Simulation summary

Task: estimate the HSEsol result for In3Se (Imm2) (on the lattice of In3Te).
Answer: calculated band gap 0.00 eV

Task: estimate the PET-OMAD-S (machine-learned potential) result for AuSbSe (C2/m).
Answer: lowest optical phonon at the zone centre (negative if imaginary) 48.85 cm⁻¹

Q: What does PBEsol+D3(BJ) give for Ga$_{2}$BeTe$_{4}$ (I$\bar{4}$) (biaxially strained by +1% in the (001) plane)?
A: The calculated smallest direct gap is 1.145 eV.

Q: What does MEAM (force field) give for MgY2 (I4/mmm) (+1.5% biaxial strain in the (100) plane)?
A: The volume is 29.3 Å³ per atom.

Task: estimate the DFT (PBEsol) result for Nb$_{2}$W$_{2}$CN (P3m1).
Answer: formation energy -0.41 eV per atom

Task: estimate the r2SCAN meta-GGA result for Ni3N2 (R-3c).
Answer: volume 9.3 Å³ per atom

Task: estimate the r2SCAN meta-GGA result for Pt$_{9}$CrTi$_{2}$ (P4/mmm).
Answer: density of states within about 0.4 eV of the Fermi level 0.635 states/eV per atom, spin polarisation near the Fermi level 35.87 % and largest spin moment on one atom 3.435 μB

Task: estimate the DFT (PBEsol) result for KNaLiAg3P2 (R3m) (with the lattice vectors of KNaLiAu3P2).
Answer: onset of strong absorption (10 per μm) 1.162 eV, refractive index at 589 nm 3.275, refractive index at 193 nm 1.066 and extinction coefficient at 193 nm 1.419

Q: What does HSE06 hybrid DFT give for RuY (Pm$\bar{3}$m)?
A: The bulk modulus is 121 GPa.

Q: What does r2SCAN meta-GGA give for Ru$_{4}$ZrMg$_{2}$Ge (P4/mmm)?
A: The formation energy is -0.26 eV per atom.

Q: What does LMBJ give for CaSnO3 (R-3)?
A: The electron effective mass is 0.55 electron masses.

Q: What does M06 give for C$_{3}$H$_{12}$AlN (R3m) (fixed C$_{3}$H$_{12}$GaN cell)?
A: The calculated band gap is 7.24 eV.

Q: What does DFT (PBEsol) give for W$_{8}$V (I4/mmm) (sheared by +1.8% between the [100] and [001] axes)?
A: The density of states within about 0.2 eV of the Fermi level is 0.408 states/eV per atom, the energy relative to the unstrained cell is 2.154 meV/atom and the shear stress is 2.500 GPa.

Task: estimate the r2SCAN meta-GGA result for LaHgGa (P63/mmc).
Answer: volume 25.6 Å³ per atom

Task: estimate the DFT (PBEsol) result for AgPtF$_{6}$ (R$\bar{3}$) (input structure in space group P$\bar{1}$).
Answer: density of states within about 0.4 eV of the Fermi level 0.739 states/eV per atom and energy relative to the R-3 structure 0.00 meV/atom

Q: What does r2SCAN meta-GGA give for Sr2YFeO6 (Fm-3m)?
A: The formation energy is -2.74 eV per atom.